When Ti₂Ta₂Nb₃ intermetallic (space group C2/m, no. 12) is calculated with r2SCAN, the states at the Fermi level per eV per atom of its element (Ti 3d) is 1.62, the states at the Fermi level per eV per atom of its element (Ta 5d) is 1.14 and the states at the Fermi level per eV per atom of its element (Nb 4d) is 1.25.
When calcium cobalt iridium nitride (Ca₂CoIrN₂) (space group Pmmm, no. 47) is calculated with r2SCAN, the largest spin moment within a sphere is 1.48 μB.